[PBE] Ni2ZrSn (space group Fm-3m, cubic), (111) surface, spin polarisation off: surface energy = 1.57 J/m2
[PBE] CaYPd2 (space group Fm-3m, cubic), (331) surface: surface energy = 0.90 J/m2
[r²SCAN+rVV10] LuMoRu2 (space group Fm-3m, cubic), (110) surface: surface energy = 1.84 J/m2
[r²SCAN+rVV10] Sr2CuO2Cl (space group R-3m), (0001) surface: surface energy = 0.69 J/m2
[r²SCAN+rVV10] Th2RuSnGe2 (space group Imm2, orthorhombic), (112) surface: surface energy = 1.08 J/m2
[r²SCAN+rVV10] magnesium monoiodide (MgI) (space group P-3m1, trigonal), (10-13) surface (remark: perhaps lowered by a distortion): surface energy = 0.21 J/m2
[r2SCAN] tungsten triboride (WB3) (space group P-3m1, trigonal), (10-10) surface: surface energy = 3.17 J/m2
[r²SCAN+rVV10] TiV2C (space group P4/nmm, tetragonal), (111) surface: surface energy = 2.74 J/m2
[r²SCAN+rVV10] ThP2 (space group P4/nmm, tetragonal), (112) surface (remark: perhaps lowered by a distortion): surface energy = 0.92 J/m2
[r²SCAN+rVV10] Cs2Ru3Rh3As5 (space group Imm2), (001) surface: surface energy = 0.50 J/m2
[r2SCAN] Ca2PdAu (space group Fm-3m, cubic), (110) surface: surface energy = 0.72 J/m2
[PBE] BaLa2Au3Si3 (space group P-6m2, hexagonal), (10-13) surface: surface energy = 0.83 J/m2
[r²SCAN+rVV10] K2PdO2 (space group Immm), (013) surface: surface energy = 0.80 J/m2
[r²SCAN+rVV10] L12 TiPd3 (space group Pm-3m), (110) surface: surface energy = 2.44 J/m2
[r²SCAN+rVV10] Cs3SrSnCl7 (space group I4mm, tetragonal), (100) surface: surface energy = 0.19 J/m2
[r²SCAN+rVV10] CaThIr (space group F-43m), (331) surface: surface energy = 0.96 J/m2
[r²SCAN+rVV10] omeiite (OsAs2) (space group Pnnm, orthorhombic), (110) surface: surface energy = 1.93 J/m2
[r²SCAN+rVV10] Cs2YbI2Br2 (space group I4/mmm, tetragonal), (114) surface (remark: perhaps lowered by a distortion): surface energy = 0.39 J/m2
[r²SCAN+rVV10] Ba2PdBi (space group Fm-3m), (110) surface: surface energy = 0.41 J/m2
[r2SCAN] Sr2PtAu (space group Fm-3m, cubic), (331) surface: surface energy = 0.67 J/m2
[r²SCAN+rVV10] LaAgC (space group C2/m), (111) surface (remark: perhaps lowered by a distortion): surface energy = 0.68 J/m2
[r2SCAN] KAc4As2Te3 (space group R-3m, rhombohedral), (0001) surface: surface energy = 0.39 J/m2
[r2SCAN] hexagonal HfRuP, (11-21) surface: surface energy = 1.75 J/m2
[r²SCAN+rVV10] CsCl-type LaIn, (110) surface: surface energy = 0.98 J/m2